DFT results

a Pt3Ga contact on AlN(0001) was studied in r2SCAN with HSE06 band edges (remark: this method failed its lab check), where its n-type SBH equals 3.28 eV and its p-type SBH equals 2.33 eV.
Within r2SCAN with HSE06 band edges, a HfOs contact on GaAs(001) (remark: this method failed its lab check) is found to have an n-type SBH of 0.36 eV and a p-type SBH of 0.87 eV.
cubic LaMg2(100) on orthorhombic AlGaN2(010) [wurtzite (10-10)] was studied in r2SCAN+rVV10 with HSE06 band edges (remark: this method failed a lab check: a barrier's change between two metals on one substrate), where its n-type SBH equals 2.23 eV and its p-type SBH equals 2.16 eV.
the Mo(110)/Sr-terminated SrHfO3(010) (orthorhombic perovskite structure) interface was studied in r2SCAN+rVV10 with HSE06 band edges, where its n-type SBH equals 1.72 eV.